Simulation summary

compound; space group; method; volume [Å³ per atom]
AgZn2I5; P1; PBEsol+D3; 31.5